Formula	Space group	Theory	Relative energy E_rel (reference: P3221 structure) [meV per atom]
SiO2	P6222	CHGNet 0.3.0 (machine-learned potential)	0.79